Task: estimate the r²SCAN+rVV10 shifted to the HSE06 gap result for Ba2(CN2)Cl2 [C2/m, monoclinic].
Answer: direct absorption onset at α = 1 μm⁻¹ 5.39 eV, theoretical absorption threshold measured from the band-gap energy 0.19 eV, direct absorption onset at α = 10 μm⁻¹ 5.53 eV, α_dir(589 nm) 0.00 per μm and limiting efficiency of a 0.5-micrometre-thick solar cell based on the direct absorption spectrum 0.0 %

Task: estimate the r²SCAN shifted to the HSE06 gap result for Na2MnGeS4 [I-4, tetragonal].
Answer: direct absorption onset at α = 1 μm⁻¹ 3.35 eV, theoretical absorption threshold measured from the band-gap energy 0.10 eV, direct absorption onset at α = 10 μm⁻¹ 3.92 eV, α_dir(589 nm) 0.00 per μm and limiting efficiency of a 0.5-micrometre-thick solar cell based on the direct absorption spectrum 2.0 %

Q: What does r²SCAN shifted to the HSE06 gap give for Ba3SrPa2O9 [C2]?
A: The direct absorption onset at α = 1 μm⁻¹ is 5.53 eV, the theoretical absorption threshold measured from the band-gap energy is 0.34 eV, the direct absorption onset at α = 10 μm⁻¹ is 6.15 eV, the α_dir(589 nm) is 0.00 per μm and the limiting efficiency of a 0.5-micrometre-thick solar cell based on the direct absorption spectrum is 0.0 %.

Q: What does r²SCAN+rVV10 shifted to the HSE06 gap give for C14H24AuKN2O6S2 [P-1, triclinic]?
A: The direct absorption onset at α = 1 μm⁻¹ is 4.87 eV, the theoretical absorption threshold measured from the band-gap energy is 0.10 eV, the direct absorption onset at α = 10 μm⁻¹ is 5.74 eV, the α_dir(589 nm) is 0.00 per μm and the limiting efficiency of a 0.5-micrometre-thick solar cell based on the direct absorption spectrum is 0.0 %.

Task: estimate the r²SCAN shifted to the HSE06 gap result for Pm2O2(CO3) [Cmcm, orthorhombic] (remark: 4f levels left out).
Answer: direct absorption onset at α = 1 μm⁻¹ 6.06 eV, theoretical absorption threshold measured from the band-gap energy 0.43 eV, direct absorption onset at α = 10 μm⁻¹ 6.86 eV, α_dir(589 nm) 0.00 per μm and limiting efficiency of a 0.5-micrometre-thick solar cell based on the direct absorption spectrum 0.0 %

Q: What does r²SCAN shifted to the HSE06 gap give for Sc2(SO3)3 [P63/m, hexagonal]?
A: The direct absorption onset at α = 1 μm⁻¹ is 5.31 eV, the theoretical absorption threshold measured from the band-gap energy is 0.21 eV, the direct absorption onset at α = 10 μm⁻¹ is 5.95 eV, the α_dir(589 nm) is 0.00 per μm and the limiting efficiency of a 0.5-micrometre-thick solar cell based on the direct absorption spectrum is 0.0 %.

Q: What does r²SCAN+rVV10 shifted to the HSE06 gap give for C8H11NO3S2 [P-1, triclinic]?
A: The direct absorption onset at α = 1 μm⁻¹ is 3.65 eV, the theoretical absorption threshold measured from the band-gap energy is 0.04 eV, the direct absorption onset at α = 10 μm⁻¹ is 3.65 eV, the α_dir(589 nm) is 0.00 per μm and the limiting efficiency of a 0.5-micrometre-thick solar cell based on the direct absorption spectrum is 0.7 %.

Q: What does r²SCAN shifted to the HSE06 gap give for Li4UO5 [I4/m]?
A: The direct absorption onset at α = 1 μm⁻¹ is 4.29 eV, the theoretical absorption threshold measured from the band-gap energy is 0.25 eV, the direct absorption onset at α = 10 μm⁻¹ is 4.91 eV, the α_dir(589 nm) is 0.00 per μm and the limiting efficiency of a 0.5-micrometre-thick solar cell based on the direct absorption spectrum is 0.0 %.